DFT results

CuAsSe2 in Pna21; PBEsol; energy of formation -0.05 eV per atom [expt.: CuAsSe2 (phase not stated): formation enthalpy = -73.8 kJ/mol (298 K, EMF)]
Ti6V2CN3 in Cm; r²SCAN; energy of formation -1.14 eV per atom
Si3C2Ge in Cm; HSE06 (remark: doubtful: it includes the strain energy of another functional's geometry); energy of formation 0.33 eV per atom
CsK5H4F2 in C2/m; r²SCAN; energy of formation -1.14 eV per atom
ScCr5 in C2/m; r²SCAN; energy of formation 0.48 eV per atom
BaNi2SnSb in P4/nmm; r²SCAN; energy of formation -0.50 eV per atom
IrCo6 in P-6m2; PBEsol; energy of formation 0.06 eV per atom
HfGa2 in Cmmm; TM (remark: doubtful: it includes the strain energy of another functional's geometry); energy of formation -0.57 eV per atom
PbGe3 in I-42d; vdW-DF3-opt1 (remark: doubtful: it includes the strain energy of another functional's geometry); energy of formation 0.16 eV per atom
MoReS3Se in Cm, sheet, 1 layer; r²SCAN+SOC (remark: doubtful: it includes the strain energy of another functional's geometry); energy of formation -0.59 eV per atom
Fe5Sn in P-3m1; PET-OMat-S (machine-learned potential); energy of formation 0.05 eV per atom
La3Zn2CdGa9 in F222; MACE-MPA-0 (machine-learned potential); energy of formation -0.52 eV per atom
full-Heusler ScPd2Sn; HSE06 (remark: doubtful: it includes the strain energy of another functional's geometry); energy of formation -1.08 eV per atom
Pd3Au2Al in Cmmm; PBEsol; energy of formation -0.47 eV per atom
LaRhNP in P4/nmm; mBEEF (remark: doubtful: it includes the strain energy of another functional's geometry); energy of formation -1.37 eV per atom
PtAg8 in I4/mmm; PET-OMat-S (machine-learned potential); energy of formation -0.01 eV per atom